DFT results

AuZn5 (P-62m) | MACE-MPA-0 (machine-learned potential) | second-order elastic constant C44: 30.60 GPa | Poisson's ratio (Hill): 0.371 | longitudinal acoustic velocity (polycrystalline average): 3.532 km/s | shear sound speed (polycrystalline): 1.599 km/s | θ_D from elastic constants: 217.0 K
LaTiPd2Zn (No. 119) | SevenNet-l3i5 (machine-learned potential) | second-order elastic constant C44: 14.86 GPa | Poisson's ratio (Hill): 0.416 | longitudinal acoustic velocity (polycrystalline average): 3.973 km/s | shear sound speed (polycrystalline): 1.507 km/s | θ_D from elastic constants: 186.9 K
Cs2Ba2BiSb (P-4m2) | PET-MAD-S 1.6 (machine-learned potential) | second-order elastic constant C44: 5.43 GPa | Poisson's ratio (Hill): 0.304 | longitudinal acoustic velocity (polycrystalline average): 2.412 km/s | shear sound speed (polycrystalline): 1.280 km/s | θ_D from elastic constants: 112.9 K
Zr4N3 (No. 166) | PET-MAD-S 1.6 (machine-learned potential) (remark: doubtful: the cell is unstable against strain in DFT) | second-order elastic constant C44: 91.75 GPa | Poisson's ratio (Hill): 0.246 | longitudinal acoustic velocity (polycrystalline average): 6.609 km/s | shear sound speed (polycrystalline): 3.834 km/s | θ_D from elastic constants: 523.4 K
AuCu4 (No. 87) | PET-OMAD-S (machine-learned potential) | second-order elastic constant C44: 65.97 GPa | Poisson's ratio (Hill): 0.382 | longitudinal acoustic velocity (polycrystalline average): 4.227 km/s | shear sound speed (polycrystalline): 1.850 km/s | θ_D from elastic constants: 267.9 K
NbRh2Al (No. 123) | PET-MAD-S 1.6 (machine-learned potential) | second-order elastic constant C44: 85.14 GPa | Poisson's ratio (Hill): 0.320 | longitudinal acoustic velocity (polycrystalline average): 5.713 km/s | shear sound speed (polycrystalline): 2.939 km/s | θ_D from elastic constants: 401.1 K
CsCdSb (P63/mmc) | PBEsol | second-order elastic constant C44: 10.27 GPa | Poisson's ratio (Hill): 0.241 | longitudinal acoustic velocity (polycrystalline average): 2.846 km/s | shear sound speed (polycrystalline): 1.662 km/s | θ_D from elastic constants: 161.6 K
La2ScInO (No. 123) | MACE-MPA-0 (machine-learned potential) | second-order elastic constant C44: 49.44 GPa | Poisson's ratio (Hill): 0.308 | longitudinal acoustic velocity (polycrystalline average): 4.231 km/s | shear sound speed (polycrystalline): 2.230 km/s | θ_D from elastic constants: 258.3 K
LuTiAl6 (No. 187) | PET-OMat-S (machine-learned potential) | second-order elastic constant C44: 63.65 GPa | Poisson's ratio (Hill): 0.224 | longitudinal acoustic velocity (polycrystalline average): 5.839 km/s | shear sound speed (polycrystalline): 3.481 km/s | θ_D from elastic constants: 444.2 K
SrMg2Si2 (No. 139) | SevenNet-l3i5 (machine-learned potential) | second-order elastic constant C44: 22.77 GPa | Poisson's ratio (Hill): 0.309 | longitudinal acoustic velocity (polycrystalline average): 5.248 km/s | shear sound speed (polycrystalline): 2.761 km/s | θ_D from elastic constants: 324.8 K
Ca2PtIn (No. 123) | PET-MAD-S 1.6 (machine-learned potential) | second-order elastic constant C44: 39.16 GPa | Poisson's ratio (Hill): 0.294 | longitudinal acoustic velocity (polycrystalline average): 3.494 km/s | shear sound speed (polycrystalline): 1.888 km/s | θ_D from elastic constants: 216.7 K
Sc2ZnAl3 (No. 166) | PET-OMat-S (machine-learned potential) | second-order elastic constant C44: 64.38 GPa | Poisson's ratio (Hill): 0.190 | longitudinal acoustic velocity (polycrystalline average): 6.832 km/s | shear sound speed (polycrystalline): 4.228 km/s | θ_D from elastic constants: 531.4 K
CuGeAs2 (No. 122) | PET-OMAD-S (machine-learned potential) | second-order elastic constant C44: 17.59 GPa | Poisson's ratio (Hill): 0.423
SnPtGe (F-43m) | PBEsol | second-order elastic constant C44: 13.76 GPa | direction-averaged Drude plasma frequency: 5.909 eV | ρ × λ (directional average): 12.60 10⁻¹⁶ Ω m² | Poisson's ratio (Hill): 0.429 | longitudinal acoustic velocity (polycrystalline average): 3.648 km/s | shear sound speed (polycrystalline): 1.285 km/s
NaSr2AgCl6 (No. 146) | PET-OMAD-S (machine-learned potential) | second-order elastic constant C44: 8.78 GPa | Poisson's ratio (Hill): 0.391 | longitudinal acoustic velocity (polycrystalline average): 3.381 km/s | shear sound speed (polycrystalline): 1.432 km/s | θ_D from elastic constants: 159.9 K
Ga2SiSe (I-42d) | SevenNet-l3i5 (machine-learned potential) | second-order elastic constant C44: 20.00 GPa | Poisson's ratio (Hill): 0.358 | longitudinal acoustic velocity (polycrystalline average): 4.564 km/s | shear sound speed (polycrystalline): 2.145 km/s | θ_D from elastic constants: 246.8 K
LiYSeTe (P3m1) | PET-MAD-S 1.6 (machine-learned potential) | second-order elastic constant C44: 6.84 GPa | Poisson's ratio (Hill): 0.327
Mg2HgZnSe4 (I-42m) | PET-MAD-S 1.6+D3(BJ) (machine-learned potential) | second-order elastic constant C44: 26.69 GPa | Poisson's ratio (Hill): 0.337 | longitudinal acoustic velocity (polycrystalline average): 3.893 km/s | shear sound speed (polycrystalline): 1.930 km/s | θ_D from elastic constants: 218.6 K
Cd2Hg2ZnSe5 (R3m) | PET-OMat-S (machine-learned potential) | second-order elastic constant C44: 14.40 GPa | Poisson's ratio (Hill): 0.337 | longitudinal acoustic velocity (polycrystalline average): 3.250 km/s | shear sound speed (polycrystalline): 1.612 km/s | θ_D from elastic constants: 175.3 K
CaMgZnWO6 (No. 146) | PET-OMAD-S (machine-learned potential) | second-order elastic constant C44: 38.88 GPa | highest Γ-point phonon frequency of the simulation cell: 774.3 cm⁻¹ | ΔE_mix vs. R3 CaZn2WO6 and R3 CaMg2WO6: 9.764 meV atom⁻¹ | Poisson's ratio (Hill): 0.334 | longitudinal acoustic velocity (polycrystalline average): 5.895 km/s | shear sound speed (polycrystalline): 2.945 km/s
MgPd2Ga (No. 225) | PBEsol | second-order elastic constant C44: 73.32 GPa | Poisson's ratio (Hill): 0.396
HgIn4As4Te (No. 160) | SevenNet-l3i5+D3(BJ) (machine-learned potential) | second-order elastic constant C44: 10.94 GPa | Poisson's ratio (Hill): 0.363 | longitudinal acoustic velocity (polycrystalline average): 3.394 km/s | shear sound speed (polycrystalline): 1.575 km/s | θ_D from elastic constants: 170.5 K
TiTaMnNi (No. 216) | PBEsol | second-order elastic constant C44: 73.98 GPa | Poisson's ratio (Hill): 0.368 | longitudinal acoustic velocity (polycrystalline average): 5.329 km/s | shear sound speed (polycrystalline): 2.435 km/s | θ_D from elastic constants: 343.6 K
Ba3TiSe5 (No. 140) | MACE-MPA-0+D3(BJ) (machine-learned potential) | second-order elastic constant C44: 29.14 GPa | Poisson's ratio (Hill): 0.262 | longitudinal acoustic velocity (polycrystalline average): 3.520 km/s | shear sound speed (polycrystalline): 1.998 km/s | θ_D from elastic constants: 212.9 K